DFT results

Q: What does r²SCAN give for substitutional Fe on the Ge site at a perfect screw dislocation in Ge (space group Fd-3m) (Burgers vector 1/2⟨110⟩, line along ⟨110⟩, core structure: glide set, reconstructed with a double period, one defect per 16.1 Å of line) (remark: not checked against measurements)?
A: The transition level above the bulk valence band (0/-1, in the bulk) is 0.04 eV.

Q: What does r²SCAN give for O interstitial at the C-core 90° basal Shockley partial dislocation in SiC (space group P63mc) (4H polytype, Burgers vector 1/3⟨1-100⟩, line along ⟨11-20⟩, glide plane (0001), core structure: glide set, with the double-period reconstruction, one defect per 12.3 Å of line) (remark: not checked against measurements)?
A: The transition level above the bulk valence band (+1/-1, at the core) is 2.24 eV, the transition level above the bulk valence band (-1/-2, at the core) is 2.30 eV and the transition level above the bulk valence band (0/-2, in the bulk) is 2.03 eV.